Calculated properties

formula	system	functional	remark	result
dissociation of adsorbed CH₂NH into adsorbed CH₂N and adsorbed H on the Ru/Si-terminated (110) surface of CsCl-type RuSi	-	rev-vdW-DF2	not checked against measurements	reaction energy (each species adsorbed separately) -0.34 eV
dissociation of Al(N(CH₃)₂)Cl₂* into AlCl₂* and N(CH₃)₂* on Al-terminated Al₃Ti(110)	-	RPBE//rev-vdW-DF2	this method puts whole depositions too far uphill	reaction energy (each species adsorbed separately) 0.21 eV
breakdown of CCCC already adsorbed on iridium (111) into CCC* and adsorbed C	-	optB88-vdW//rev-vdW-DF2	not checked against measurements	reaction energy (each species adsorbed separately) -0.32 eV
scission of a ring bond in cyclo[CCHCH(O)CHCH]*, yielding CHCH(O)CHCHC*, on W(110)	-	optB88-vdW//rev-vdW-DF2	not checked against measurements	reaction energy (each species adsorbed separately) -0.53 eV
formation of Al(N(CH₃)₃)* and H* from AlH(N(CH₃)₃)* on the NiAl(110) surface terminated by Al and Ni atoms	-	RPBE//rev-vdW-DF2	this method puts whole depositions too far uphill	reaction energy (each species adsorbed separately) 0.01 eV
amorphous Si₃N₄ with surface densities of 4.3 NH₂ and 4.3 NH per nm²	reaction NH2* + Si(nBu)(OH)3 → C4H11O3Si* + NH3 (Si(nBu)(OH)3 = butyltrihydroxysilane), 1.16 nm² supercell	optB88-vdW//r2SCAN+rVV10	not checked against measurements; its edge-sharing tetrahedra may be unusually reactive; one patch of a glass that a learned potential made; the slab has a lower form	reaction energy (from the separated reactants to the adsorbed products) -1.85 eV; reaction energy (from the separated reactants to the separated products) -1.43 eV; desorption energy of the gaseous product 0.43 eV
reaction RhCl(CO)₂* + Si* → Rh(CO)₂* + SiCl* on the Rh(211) surface	-	rev-vdW-DF2	this method puts whole depositions too far uphill	reaction energy (each species adsorbed separately) -0.12 eV
the reaction AlH3I* → AlH2I* + H* on Al-terminated Al3Ta(110)	-	optB88-vdW//rev-vdW-DF2	this method puts whole depositions too far uphill	reaction energy (each species adsorbed separately) 0.14 eV
the reaction Ru(acac)3* → Ru(acac)2* + acac* on Ru(10-15)	acac: acetylacetonate	r2SCAN+rVV10//rev-vdW-DF2	this method puts whole depositions too far uphill	reaction energy (each species adsorbed separately) -1.66 eV
reaction MoCpN* → Mo(Cp)* + N* on Mo(111)	-	RPBE//rev-vdW-DF2	this method puts whole depositions too far uphill	reaction energy (each species adsorbed separately) -0.40 eV
reaction BC* → B* + C* on Si-terminated IrSi(011) (axes b < a < c)	-	optB88-vdW//rev-vdW-DF2	not checked against measurements; the surface itself rearranges	reaction energy (each species adsorbed separately) 1.14 eV
the reaction SiBr2I2* → SiBr2I* + I* on Si-terminated tetragonal MoSi2(112)	-	optB88-vdW//rev-vdW-DF2	not checked against measurements; an adsorbate has partly split	reaction energy (each species adsorbed separately) -0.54 eV
amorphous Al₂O₃ with 7.2 OH per 100 Å² of surface	reaction nPrCOOH → C4H7O2* + H* (by O-H scission; nPrCOOH = butanoic acid), 1.11 nm² supercell	rev-vdW-DF2//r2SCAN+rVV10	not checked against measurements; one patch of a glass that a learned potential made; the slab has a lower form	reaction energy (from the separated reactants to the adsorbed products, with the surface annealed) -1.35 eV
reaction RuF4* → RuF3* + F* on Al-terminated RuAl(100) precovered with 11.2 F per nm²	surface cell area 1.07 nm²	rev-vdW-DF2	this method puts whole depositions too far uphill; the surface itself rearranges; the layer rearranges into a higher form than its reference, and a lower one may exist	reaction energy (each species adsorbed separately) 0.38 eV
splitting of CH₃CH(CH₃)NCCHNC(C)CH₃* into CH₃CH(CH₃)NCCHN* + CH₃CC* on the mixed aluminum/cobalt-terminated CoAl(110) surface	-	r2SCAN+rVV10//rev-vdW-DF2	not checked against measurements; the energy of spin polarization is rev-vdW-DF2's; the slab's lower magnetic state isn't used	reaction energy (each species adsorbed separately) -0.24 eV
non-crystalline SiO₂	reaction Si-O + H2O → Si-OH + H-O of one molecule with one Si-O bond, min. found across such bonds	r2SCAN on r2SCAN+rVV10 geometries	the same calculation in r2SCAN+rVV10 missed its lab check on reaction energies; a learned potential made the glass	reaction energy (from the free gas and the empty glass, negative if favourable) -0.69 eV
Mo native oxide, modeled as a-MoO₃ with 4.1 OH/nm²	reaction O-H* + Ru(C6H6)(chd) → O-Ru(C6H6)(chd·H)* (Ru(C6H6)(chd) = (benzene)(1,3-cyclohexadiene)ruthenium), 1.46 nm² supercell	optB88-vdW//r2SCAN+rVV10	not checked against measurements; one patch of a glass that a learned potential made	reaction energy (from the separated reactants to the adsorbed products) -1.88 eV
β-phase Ga₂O₃(010) surface after hydroxylation, with areal densities of 5.8 nm⁻² for terminal OH and 5.8 nm⁻² for bridging OH	reaction O-H* + TiCl4 → O-TiCl3* + HCl (first ligand exchange), 1.37 nm² surface cell	RPBE//r2SCAN+rVV10	not checked against measurements; other bonds change too	reaction energy (from the separated reactants to the separated products) 0.08 eV; reaction energy (from the separated reactants to the adsorbed products, before desorption) 0.23 eV; desorption energy of the gaseous product -0.14 eV
*C₂H₄ → *CH₂CH + *H over Co(0001)	-	r2SCAN+rVV10//rev-vdW-DF2	not checked against measurements	reaction energy (each species adsorbed separately) 0.16 eV
Si(111) whose top-layer Si atoms each carry one H	etch step (*Si)GeI3 + I2(g) → *SiI + GeI4(g) (I2 breaking the last Ge-Si back bond), 1.15 nm² surface cell	RPBE//r2SCAN+rVV10	not checked against measurements	reaction energy (from the separated reactants to the separated products) -1.56 eV
amorphous HfO₂ with 6.7 OH per 100 Å² of surface	reaction O-H* + HfCp(NMe2)3 → O-Hf(C5H5)(NMe2)2* + HNMe2 (HfCp(NMe2)3 = (cyclopentadienyl)tris(dimethylamido)hafnium) at a full inhibitor layer of CF3COOH (bound by CF3COOH + OH* → C2O2F3* + H2O; 4.2 per nm²), 1.19 nm² supercell	ωB97M-V//r2SCAN+rVV10	not checked against measurements; a surface atom is drawn up, over an unknown barrier; one patch of a glass that a learned potential made	reaction energy (from the separated reactants to the adsorbed products) -0.62 eV; reaction energy (from the separated reactants to the separated products) 0.04 eV
the reaction CH3N(CH2)NH2* → CH3N(CH)NH2* + H* on Ni(111)	-	r2SCAN+rVV10//rev-vdW-DF2	not checked against measurements	reaction energy (each species adsorbed separately) 0.07 eV
hydrogenated amorphous silicon carbide (SiC:H) with 42% H (modelled as Si40C44H60)	reaction Si-CH3 + HCl → Si-Cl + CH4 of one molecule with one Si-CH3 bond, at one 1.89 Å bond picked as typical, with the attacked Si bonded to 3 C and 1 Si, and the leaving C to 3 H and 1 Si at angles of 107°, 107° and 119° to the bond	r2SCAN+rVV10	this method missed its lab check on reaction energies; the glass is a bond-switching model	reaction energy (from the free gas and the empty glass, with the by-product removed to the gas, negative if favourable) -1.29 eV
amorphous TiO₂ with 4.1 OH per 100 Å² of surface	reaction [C4H10O3P]H* + HfCl4 → [C4H10O3P]HfCl3* + HCl at a full inhibitor layer of butylphosphonic acid (bound by BuPO3H2 + OH* → PC4H10O3* + H2O; 3.4 per nm²), 1.46 nm² supercell	ωB97M-V//r2SCAN+rVV10	not checked against measurements; one patch of a glass that a learned potential made	reaction energy (from the separated reactants to the separated products) -0.98 eV
surface reaction Ti(NH₂)I₄(ads) + H(ads) → Ti(NH₂)I₃(ads) + HI(ads) on N/Ti-terminated TiN(100)	-	r2SCAN+rVV10//rev-vdW-DF2	this method puts whole depositions too far uphill	reaction energy (each species adsorbed separately) 0.39 eV
clean Si(001)-2x1 with its in-plane lattice constant changed by +3.0%	reaction P (second layer) + Si (top layer) → P (top layer) + Si (second layer) (direct exchange between the top two layers; the two bonded atoms swap places directly, with no adatom or vacancy to help), 2.51 nm² surface cell	HSE06-D3(BJ)//r2SCAN+rVV10	not checked against measurements; a bare dimer is flat rather than buckled in some state; its electronic state is in doubt; on this stretched face a flat dimer may be lower	reaction energy -0.66 eV
the reaction Nb(CH3O)3* → Nb(CH3O)2* + CH3O* on Si-terminated NbSi2(10-12)	-	rev-vdW-DF2	this method puts whole depositions too far uphill	reaction energy (each species adsorbed separately) -0.41 eV
the reaction CH4* → CH3* + H* on Al/Rh-terminated RhAl(110)	-	r2SCAN+rVV10//rev-vdW-DF2	not checked against measurements	reaction energy (each species adsorbed separately) -0.01 eV
dissociation of adsorbed C₂H₅ into CH₃CH* and H* on Si-terminated Mo₃Si(110)	-	rev-vdW-DF2	not checked against measurements	reaction energy (each species adsorbed separately) 0.62 eV
the reaction Al(N(CH3)2)F2* → AlF2* + N(CH3)2* on Al-terminated γ-TiAl(110)	-	optB88-vdW//rev-vdW-DF2	this method puts whole depositions too far uphill	reaction energy (each species adsorbed separately) 0.52 eV
Cu (111), bare	reaction [C4H9O3P]H* + Hf(OtBu)4 → [C4H9O3P]Hf(OtBu)3* + tBuOH (Hf(OtBu)4 = tetrakis(tert-butoxo)hafnium) at a full inhibitor layer of butylphosphonic acid (bound by BuPO3H2 → PC4H10O3* + ½ H2; 5.4 per nm²), less one molecule per cell,, 1.48 nm² supercell	optB88-vdW//r2SCAN+rVV10	not checked against measurements; a chelated product may be lower; a product has no bond to the surface, and might desorb; the reference layer relaxed to a lower form; the separated products may be too high	reaction energy (from the separated reactants to the separated products) 1.04 eV